Computed values

Q: What does r2SCAN+rVV10 give for BaHfCl6 (R-3)?
A: The volume is 29 Å³ per atom.

Task: estimate the r2SCAN result for YNiB4 (I4/mmm).
Answer: volume 10 Å³ per atom

Q: What does r2SCAN give for KLiFe2O4 (R3)?
A: The volume is 15 Å³ per atom.

Task: estimate the r2SCAN+U result for SrLaMnO4 (Cmcm).
Answer: volume 14 Å³ per atom